Simulation summary

| Formula | Symmetry | Case | Theory | Remark | Result |
|---|---|---|---|---|---|
| FeGaGe | Fddd | (010) surface, 8.5 Å film | PBEsol | - | specific surface energy 1.47 J/m2 |
| Pt₃Al | I4/mcm, no. 140 | tantalum-on-aluminum substitution (Ta_Al), 1 of 8 replaced | r2SCAN | - | ΔE_sub -0.40 eV |
| Co₂AgCu | R3m, no. 160 | (112̄0)-oriented surface, film 7.8 angstroms in thickness | PET-OMat-S (machine-learned potential) | - | specific surface energy 1.38 J/m2 |
| tetragonal GeP | I4mm, no. 107 | neutral vacancy on the phosphorus sublattice (V_P), germanium-rich, 32 atoms/cell | PET-OMat-S (machine-learned potential) | - | defect formation energy 1.09 eV |
| Ta₈BP₃ | P422, no. 89 | - | PBEsol | - | DOS within ~0.4 eV of EF 0.536 states/eV per atom; Ta₂B–Ta₂P mixing energy (I4/mcm endmembers as reference) -21.67 meV/atom |
| CeRh2Sn2 | P4/nmm | (100) surface, 4.4 Å film | mBEEF | doubtful: it includes the strain energy of another functional's geometry | specific surface energy 0.92 J/m2 |
| Au₃GeSb | P1̄, no. 2 | (010)-oriented surface, film 6.2 angstroms in thickness | r2SCAN | doubtful | specific surface energy 0.42 J/m2 |
| RhCoZnAl | F-43m | - | r2SCAN | - | length of lattice vector a 5.826 Å; mass per unit volume 8.537 g cm⁻³; average nearest-neighbor distance 2.523 Å; closest atom–atom distance 2.523 Å |
| RbNaCdO₂ | C2/c, no. 15 | (001)-oriented surface, film 7.2 angstroms in thickness | BEEF-vdW | - | calculated bandgap energy 1.24 eV |
| InS | - | tin-on-indium substitution (Sn_In) in a sheet, 1 of 18 replaced | r2SCAN | - | ΔE_sub 1.65 eV |
| CaMgNi₂In₄ | Amm2, no. 38 | - | r²SCAN+rVV10 | doubtful: it includes the strain energy of another functional's geometry | ΔHf -0.31 eV/atom |
| CaLaPd₅P₂ | P4/mmm, no. 123 | hafnium-on-calcium substitution (Hf_Ca), 1 of 4 replaced | r2SCAN | - | DOS within ~0.4 eV of EF 0.275 states/eV per atom |
| Tl₂SeBr₆ | I4/m, no. 87 | neutral selenium-on-bromine antisite defect (Se_Br) (site 1 of 2), supercell of 36 atoms | r2SCAN | - | average outward breathing displacement of the defect's nearest neighbours -0.254 Å; maximum host-atom displacement 0.254 Å |
| Ba₅Pt₂In | Fmmm, no. 69 | zinc-on-indium substitution (Zn_In), 1 of 4 replaced | r2SCAN | - | DOS within ~0.4 eV of EF 0.734 states/eV per atom |
| FeCuAl | P4/nmm, no. 129 | (100)-oriented surface, film 5.8 angstroms in thickness | PBEsol+DMFT | - | calculated bandgap energy 0.00 eV |
| Sb2SeTe2 | P-1 | sheet, 2 layers | MGGAC | - | electron affinity (EA) 4.24 eV |
| CdHg₂C₃N₆ | C2/m, no. 12 | - | HSE06 | - | average distance between Cd and its 6 nearest neighbours 2.380 Å; average distance between Hg and its 6 nearest neighbours 2.442 Å |
| Sc2C | R-3m | - | HSE06 | doubtful: it includes the strain energy of another functional's geometry | ΔHf -0.63 eV/atom |
| Ca3N2 | C2/m | (100) surface, 12.1 Å film | PBEsol+D3(BJ) | - | ionisation energy 1.65 eV |
| Ti₂RuAu | P4/mmm, no. 123 | (110)-oriented surface, film 4.3 angstroms in thickness | PBEsol | - | DOS within ~0.2 eV of EF 1.145 states/eV per atom |
| ordered Sc₀.₇₅Ga₀.₂₅N | C2/m, no. 12 | (010)-oriented surface, film 4.7 angstroms in thickness | PBEsol | - | calculated direct gap Eg,dir 0.444 eV |
| ordered Hf₀.₅Ti₁.₅Cu | P4mm, no. 99 | neutral vacancy on the titanium sublattice (V_Ti) (12-fold site), supercell of 24 atoms | r2SCAN | - | DOS within ~0.4 eV of EF 0.853 states/eV per atom |
| ordered Al₀.₆₂₅In₀.₃₇₅Sb₀.₅As₀.₅ | Cm, no. 8 | - | HSE06 | - | ΔHf -0.19 eV/atom |
| HfCuSn | P31m, no. 157 | gold-on-copper substitution (Au_Cu), 1 of 9 replaced | r2SCAN | - | ΔE_sub -0.02 eV |